| Compound | Space group | System | Functional | Result |
|---|---|---|---|---|
| rhombohedral AgCu8Se6 | R-3 | neutral Cu self-interstitial, 30-atom cell | LDA | DOS within ~0.4 eV of E_F 0.476 states/eV per atom |
| monoclinic In5Ga2As2Sb5 | Cm | Ge substituting for In (site 3 of 5), 1 in 15 | r2SCAN | DOS within ~0.4 eV of E_F 0.104 states/eV per atom |
| ZrPdZn11 | P-1 | neutral Zn vacancy (next to 2 Pd and 8 Zn), 26-atom cell | r2SCAN+D3(BJ)-ATM | DOS within ~0.4 eV of E_F 0.329 states/eV per atom |
| hexagonal Pt3In | P6_3/mmc | neutral vacancy on the Pt sublattice, 24-atom cell | PBEsol | DOS within ~0.4 eV of E_F 0.685 states/eV per atom |
| Li4Ti4Pt4AlGa3 | I4mm | - | r2SCAN | DOS within ~0.4 eV of E_F 0.424 states/eV per atom |
| Sc3RhPt3 | R-3 | Fe substituting for Rh (14-fold site), 1 in 4 | HSE06 | DOS within ~0.4 eV of E_F 0.452 states/eV per atom; electron spin polarization in an energy window around E_F -2.13 %; net μ_spin per cell 3.742 μB; maximum site-projected spin moment 3.644 μB |
| tetragonal PdAu9Ag2 | P4/mmm | - | LDA | DOS within ~0.4 eV of E_F 0.299 states/eV per atom |
| trigonal Sr3Pt | P312 | K substituting for Sr, 1 in 18 | OFR2 | DOS within ~0.4 eV of E_F 0.589 states/eV per atom |
| rhombohedral ScHCl | R-3m | neutral vacancy on the Cl sublattice, 24-atom cell | optB88-vdW | DOS within ~0.4 eV of E_F 0.241 states/eV per atom |
| Rh3CoNi3Al7 | P1 | neutral Co-on-Ni antisite (next to 8 Al, 2 Co and 4 Rh), 28-atom cell | r2SCAN | DOS within ~0.4 eV of E_F 0.453 states/eV per atom |
| SnSiGe2 | P3m1 | neutral Ge vacancy (next to 1 Si and 3 Sn), 32-atom cell | LDA | DOS within ~0.4 eV of E_F 0.236 states/eV per atom |
| tetragonal In2AlTe4 | I-42m | - | r2SCAN+rVV10+SOC | DOS within ~0.4 eV of E_F 0.319 states/eV per atom |
| monoclinic YSc4 | C2/m | neutral vacancy on the Sc sublattice, 30-atom cell | vdW-DF2 | DOS within ~0.4 eV of E_F 1.867 states/eV per atom |
| rhombohedral Mg4IrRh3 | R-3m | neutral vacancy on the Ir sublattice, 32-atom cell | PBEsol | DOS within ~0.4 eV of E_F 0.811 states/eV per atom |
| tetragonal Ta3B2 | P4/mbm | - | r2SCAN | DOS within ~0.4 eV of E_F 0.259 states/eV per atom |
| AgCu3Al3 | R3m | Sn substituting for Al (next to 3 Ag and 9 Al), 8.33% Sn | MS-B86bl | DOS within ~0.4 eV of E_F 0.301 states/eV per atom |